Computed values

Ti3Co20B6 (space group Fm-3m), compare: mixture by PBEsol against the same mixture relaxed again => energy in PBEsol above the mixture of its competing phases -41 meV per atom
Bi1 Ga7 Mg4 N16 Sn4 (space group I-4, no. 82), (100) slab by r2SCAN => surface energy 1.5 J/m²
Al1 Co1 O32 Pb16 (space group P2, no. 3), no spin by r2SCAN => density 9.05 g/cm³, cohesive energy 3.96 eV/atom, states at Fermi level 0.117 per eV per atom
Al1 Au5 Cu2 (space group Pbam, no. 55), V(Cu)^0 defect, Cu-rich by r2SCAN => formation energy 0.3 eV